Crystal, Space group, System, Theory, Remark, Result
bixbyite In2O3, Ia-3, "interstitial H next to interstitial O, net spin 1 μB at charge +2 and 0 μB at charge +1, in a metastable form at charge +2", r2SCAN + one-dimensional multiphonon theory with HSE06 coupling, "the pair isn't bound at some charges; one charge would lose its carrier to a band; other routes probably dominate; such values missed their lab check badly, and real capture can be far faster", direct multiphonon capture cross-section at 300 K (electron capture at charge +2) 3.1e-18 cm²
Fe adatom on Re(0001), -, -, r2SCAN+rVV10, -, distance to the nearest Re atom (at the easiest hop's saddle) 2.41 Å; height above the clean surface's outermost atom (at the easiest hop's saddle) 1.94 Å; Bader charge (at the easiest hop's saddle) 0.27 e; magnitude of its Hirshfeld spin moment (at the easiest hop's saddle) 3.24 μB